RPBE ΔSCF on r²SCAN+rVV10 geometries run on pristine Rh(111), N atom (in N2; bonded to N, and to Rh of the surface) of reacted N2O (split into N2 (on Rh) and O (on Rh)), adsorbate coverage of 1.01 per nm² (remark: other products may be lower) finished: N 1s core-level binding energy (CLBE, Fermi-level reference, aligned to one measured peak) = 400.29 eV
LC-ωPBE-D3(BJ)/SMD//B3LYP-D4 run on the aqueous reaction SiF(OH)2(CH3) + H2O → CH4 + SiF(OH)3, undissociated molecules at 1 mol/L in pure water, no explicit solvent (remark: checked against only a few measurements) finished: free energy of reaction ΔGr (T = 25 °C) = -89.0 kJ/mol